First-principles data

Q: What does r2SCAN meta-GGA give for CuPdSc$_{2}$ in P4/mmm, #123?
A: The lattice parameter a is 3.264 Å, the length of lattice vector c is 6.543 Å, the density is 6.191 g/cm3, the average nearest-neighbor distance ⟨d$_{NN}$⟩ is 2.823 Å and the closest atom–atom distance is 2.817 Å.

Q: What does r2SCAN meta-GGA give for a (10$\bar{1}$0)-oriented InSb$_{2}$Ti$_{6}$ surface in P$\bar{6}$2m, #189 (12.5 Å film)?
A: The work function φ is 3.95 eV.

Q: What does r2SCAN meta-GGA give for Ba2SrSn2Sb4 in C2/m?
A: The DOS within ~0.2 eV of E$_{F}$ is 0.242 states/eV per atom.

Q: What does r2SCAN+rVV10 give for the N$_{O}$ defect (site 1 of 6) in MoO$_{6}$W in Pm, #6 (1 in 24) (remark: doubtful)?
A: The total magnetization of the cell is 0.997 μB and the largest on-site spin moment is 0.581 μB.

Task: estimate the r2SCAN meta-GGA result for Cu$_{3}$Na$_{3}$P$_{2}$Se$_{8}$ in P1, #1.
Answer: electron band mass 0.24 mₑ

Task: estimate the r2SCAN+SOC result for La5ZnPb3 in P63/mcm.
Answer: formation energy -0.71 eV per atom

Task: estimate the vdW-DF-cx result for a (101)-oriented Ba$_{3}$Cu$_{2}$O$_{6}$ surface in I4/mmm, #139 (7.7 Å film) (remark: doubtful: it includes the strain energy of another functional's geometry).
Answer: specific surface energy 0.97 J m⁻²

Q: What does HSE06 hybrid DFT give for a (101)-cut slab of NiTi$_{2}$ (about 14 Å thick ({310} on the underlying cubic axes), with Sc for the outermost Ti)?
A: The calculated bandgap is 0.00 eV.

Q: What does DFT (PBEsol) give for K substituting for Mo in VMoO5 in P4/n (1 in 4) (remark: doubtful)?
A: The DOS within ~0.4 eV of E$_{F}$ is 0.409 states/eV per atom and the total magnetization of the cell is 0.995 μB.

Q: What does MACE-MPA-0 (machine-learned potential) give for a (010)-oriented B$_{4}$WY surface in Pbam, #55 (11.6 Å film)?
A: The specific surface energy is 2.31 J m⁻².

Q: What does r2SCAN meta-GGA give for Ga$_{4}$IrZn in I4/mcm, #140?
A: The lattice parameter a is 6.321 Å and the length of lattice vector c is 9.864 Å.

Q: What does OFR2 give for MgIrP in Pnma?
A: The DOS within ~0.4 eV of E$_{F}$ is 0.328 states/eV per atom.

Task: estimate the DFT-LDA result for MnC2O6 in R-3.
Answer: largest on-site spin moment 2.687 μB

Q: What does r2SCAN meta-GGA give for Au$_{3}$CuInSb in R3m, #160?
A: The calculated bandgap is 0.00 eV.

Q: What does LAK give for a (110)-oriented Ge$_{2}$SiSn surface in Imm2, #44 (11.8 Å film, hydrogen-capped)?
A: The electron affinity (EA) is 3.25 eV.

Task: estimate the HSE06 hybrid DFT result for BCrMo in P4/nbm, #125.
Answer: calculated bandgap 0.00 eV

Measurements on bulk EuGeLi2S4 (tetragonal, I-42m) find a band gap of 2.54 eV.
Q: What does HISS give for a (100)-oriented EuGeLi$_{2}$S$_{4}$ surface in I$\bar{4}$2m, #121 (9.7 Å film)?
A: The calculated bandgap is 2.57 eV.

Task: estimate the HSE06 hybrid DFT result for the V$_{Mg}^{0}$ defect (next to 1 Ga, 10 Mg and 1 Zn) in GaMg$_{6}$Zn in C2/m, #12 (32-atom cell, from the pure elements) (remark: doubtful: it includes the strain energy of another functional's geometry).
Answer: formation enthalpy 0.50 eV

Task: estimate the DFT-LDA result for a (101)-oriented Mg$_{2}$Sn$_{5}$ surface in P4/mbm, #127 (7.7 Å film).
Answer: work function φ 4.11 eV

Q: What does N12 give for Au substituting for Cu in stannite Cu2CdSnS4 in I-42m (1 in 8) (remark: doubtful: it includes the strain energy of another functional's geometry)?
A: The substitution energy is 0.92 eV.

Task: estimate the SevenNet-0+D3(BJ) (machine-learned potential) result for As$_{7}$O$_{24}$SbZn$_{12}$ in P1, #1.
Answer: polycrystalline shear modulus in the Voigt-Reuss-Hill approximation 14.41 GPa, Young's modulus (Voigt–Reuss–Hill average) 36.01 GPa, largest normal-mode wavenumber at the simulation cell's Brillouin-zone center 751.6 cm^-1, mixing energy relative to Zn$_{3}$As$_{2}$O$_{6}$ and Zn$_{3}$Sb$_{2}$O$_{6}$ in the P21/c structure 1.482 meV atom⁻¹, VRH Poisson's ratio 0.249 and longitudinal wave speed c$_{L}$ in a polycrystal 3.095 km s⁻¹

Q: What does DFT (PBEsol) give for Ba$_{3}$In$_{4}$P$_{4}$Sr in I4mm, #107?
A: The density is 4.883 g/cm3, the average nearest-neighbor distance ⟨d$_{NN}$⟩ is 2.691 Å, the lattice parameter a is 6.296 Å, the length of lattice vector c is 18.58 Å, the average distance from Sr to its 5 nearest neighbors is 3.142 Å and the average distance from Ba to its 5 nearest neighbors is 3.157 Å.

Task: estimate the r2SCAN+rVV10 result for the Co$_{Au}$ defect in L12 AuCu$_{3}$ (1 in 8).
Answer: DOS within ~0.4 eV of E$_{F}$ 0.285 states/eV per atom, spin polarization near the Fermi level -1.07 % and largest on-site spin moment 1.923 μB

Task: estimate the HSE06 hybrid DFT result for the Fe$_{Ta}$ defect (site 2 of 2) in Se$_{3}$Ta in P2$_{1}$/m, #11 (1 in 8) (remark: doubtful: it includes the strain energy of another functional's geometry).
Answer: substitution energy 3.19 eV